Computed values

| compound | method | remark | reaction energy (each species adsorbed separately) [eV] |
|---|---|---|---|
| CH2CHCH(ads) → CHCHCH(ads) + H(ads) on Si-terminated tetragonal MoSi2(112) | optB88-vdW//rev-vdW-DF2 | not checked against measurements | 0.29 |